r²SCAN predicts that an In atom (bonded to 6 O at 2.13 to 2.32 Å) in amorphous In-Ga-Zn-O (In:Ga:Zn = 5:1:3) (defect-free, melt-quenched sample 4) (remark: such values missed their lab check, which had only other elements; a learned potential made the glass) has a ¹¹⁵In C_Q of 115 MHz and an EFG asymmetry parameter η of 0.71. GGA-PBEsol gives a Mo monomer on Pd(100) (remark: the adatom is metastable, as it's lower once it enters or rearranges the surface; functionals disagree on its spin) an energy change on swapping places with a surface atom of -1.331 eV. r²SCAN predicts that an O atom (bonded to 3 In and 1 Zn; 3.25 Å from the defect) at an O vacancy (charge 0; the missing O was bonded to 3 In and 1 Zn; nearest metals In at 1.2 Å, Zn at 2.1 Å, In at 2.3 Å, In at 3.1 Å and In at 3.2 Å) in indium zinc oxide (amorphous, 1 In per 2 Zn) (remark: such values missed their lab check; a learned potential made the glass; the structure isn't a minimum in HSE06) has a nuclear quadrupole coupling constant C_Q of ¹⁷O of -2.37 MHz and an EFG asymmetry parameter η of 0.38. r²SCAN predicts that a Mg substitutional on Hf (Mg_Hf) in baddeleyite-type hafnia (net charge -2 e) has a Mg displacement from the ideal lattice site of 0.10 Å.